DFT results

Crystal	Space group	Method	Free-carrier plasma frequency [eV]	rms Fermi velocity ⟨v_F²⟩^(1/2) [×10⁵ m/s]	Product of resistivity and mean free path [×10⁻¹⁶ Ω m²]	Smallest intraband plasma frequency [eV]	max. plasma freq. [eV]	ρλ along the most favorable axis [×10⁻¹⁶ Ω m²]
Ca3Pt3Al	Cmcm	r²SCAN	3.45	5.05	22.8	2.47	4.45	15.8
Nb12RhPt3	Pmmm	r²SCAN	2.32	1.81	18.9	2.20	2.39	17.8
Ca3Cu2Al7	R-3m	r²SCAN	4.68	6.60	16.1	3.42	5.19	13.7
BaLa5Sb6	C2/m	r2SCAN+rVV10	2.38	3.94	38.3	2.36	2.41	37.0
NbAuAl	I4mm	r²SCAN	4.14	4.15	13.1	2.81	4.66	10.4
LaPd5Ge2	Immm	r²SCAN	3.34	4.56	21.3	3.00	3.60	19.2
CaLaAg2	P4/mmm	r²SCAN	4.48	5.63	14.3	3.94	4.72	13.1
HfZrTiNi4As4	Pm	r²SCAN	1.14	2.07	84.2	0.93	1.24	66.1
LaMgAg	P-62m	r²SCAN	3.11	3.01	16.9	2.66	3.86	11.7
Ca2RhCu3Ga4	P-4m2	r²SCAN	4.88	6.47	14.5	2.82	5.64	10.9
La4As3O4	Amm2	r²SCAN	1.61	5.56	106	0.22	2.73	37.3
Ni5Rh4Zn	C2/m	r²SCAN	4.50	3.07	9.72	3.80	4.82	8.34
Sr3Pd2Zn4	C2/m	r²SCAN	4.52	6.20	16.2	3.61	5.08	13.1
ordered CrMnFeGe0.5Si0.5	P-4m2	r²SCAN	2.94	2.53	15.9	2.60	3.10	13.3
ThCr2Si2-type HoIr2Si2	-	r²SCAN	4.52	5.84	16.5	3.92	5.53	11.9
Sc3Co2Si4	C2/m	r²SCAN	2.73	2.86	20.6	1.94	3.21	15.8
La3U2Tc4	C2/m	r²SCAN	2.02	1.98	26.2	1.69	2.37	20.0
Zr3Au2Zn	P4/mmm	r²SCAN	3.20	3.44	18.0	1.39	3.80	12.9
Pd4SnSb	Pnma	r²SCAN	4.67	7.52	18.0	4.35	4.98	17.4
ScFe4Ge6	Fmm2	r²SCAN	0.65	1.48	184	0.40	0.90	101
NaSiP	Cmcm	r²SCAN	0.56	2.56	456	0.23	0.76	266
Sc4RuCu	P4/mmm	r²SCAN	2.87	3.38	21.1	2.75	3.10	17.0
Cr2RuN	R3m	r²SCAN	3.01	2.47	14.9	2.25	3.32	12.5
Ni2Zn	C2/m	r²SCAN	5.24	4.25	8.56	4.86	5.46	7.19